DFT results

| Formula | Space group | System | Theory | Result |
|---|---|---|---|---|
| CeLaTe6 | - | sheet, -1% biaxial strain in its plane | PBEsol | strain energy Es 3.327 meV atom⁻¹; average in-plane stress (tensile positive) -2.171 N/m |
| ScGaAl2N4 | P3m1, No. 156 | biaxially strained by +1.5% in the (0001) plane | PBEsol | strain energy Es 5.305 meV atom⁻¹; mean in-plane stress (negative in compression) 4.890 GPa |
| zincite (ZnO) | - | [11-20], [0001] shear strain component = +3% | PET-MAD-S 1.6 (machine-learned potential) | strain energy Es 1.256 meV atom⁻¹; shear component of the stress tensor 1.131 GPa |
| SnSi4C5 | R3m, No. 160 | biaxially strained by -1.2% in the (10-10) plane | GFN1-xTB (tight binding) | strain energy Es 4.625 meV atom⁻¹; mean in-plane stress (negative in compression) -5.388 GPa |
| TaWC2 | P4/mmm, No. 123 | biaxially strained by +2.4% in the (100) plane | CHGNet 0.3.0 (machine-learned potential) | strain energy Es 6.077 meV atom⁻¹; mean in-plane stress (negative in compression) 3.848 GPa |
| P | - | sheet, +1.6% biaxial strain in its plane | vdW-DF-C09 | strain energy Es 4.922 meV atom⁻¹; average in-plane stress (tensile positive) 1.313 N/m |
| ZnSO4 | Pnma, No. 62 | uniaxial strain ∥ [010]: -1.6% | PBEsol | strain energy Es 1.001 meV atom⁻¹; tension-positive uniaxial stress -1.393 GPa |
| wurtzite CuCl | P6_3mc, No. 186 | biaxially strained by +1.5% in the (0001) plane | LDA | strain energy Es 1.897 meV atom⁻¹; mean in-plane stress (negative in compression) 1.098 GPa |
| HfSn2S5Se | - | two-dimensional crystal, biaxial strain ε∥ = +2.4% | PBEsol | strain energy Es 11.20 meV atom⁻¹; average in-plane stress (tensile positive) 1.887 N/m |
| In2GaAlP4 | Cm, No. 8 | biaxially strained by -1% in the (001) plane | CHGNet 0.3.0 (machine-learned potential) | strain energy Es 0.793 meV atom⁻¹; mean in-plane stress (negative in compression) -0.500 GPa |
| V3Co4NiSi4 | Pm, No. 6 | biaxially strained by -2.4% in the (001) plane | PET-OMat-S (machine-learned potential) | strain energy Es 13.19 meV atom⁻¹; mean in-plane stress (negative in compression) -7.570 GPa |
| cubic SrTiO3 | Pm-3m, No. 221 | uniaxial strain ∥ [001]: -0.5% | PBEsol | strain energy Es 0.325 meV atom⁻¹; tension-positive uniaxial stress -1.535 GPa |
| alpha-GaPO4 | - | +1.5% (0001) biaxial strain, out-of-plane dimension fixed | SevenNet-0+D3(BJ) (machine-learned potential) | strain energy Es 1.433 meV atom⁻¹; mean in-plane stress (negative in compression) 1.138 GPa |
| Mo2ReS3Se3 | - | sheet, +1% biaxial strain in its plane | MACE-MPA-0 (machine-learned potential) | strain energy Es 3.364 meV atom⁻¹; average in-plane stress (tensile positive) 1.699 N/m |
| B1 NaCl | - | uniaxial strain ∥ [111]: +3% | PBE+D3 | strain energy Es 1.968 meV atom⁻¹; tension-positive uniaxial stress 0.991 GPa |
| Ba3Sn2TiO9 | P4/mmm, No. 123 | biaxially strained by +0.8% in the (100) plane | PBEsol | strain energy Es 1.537 meV atom⁻¹; mean in-plane stress (negative in compression) 2.515 GPa |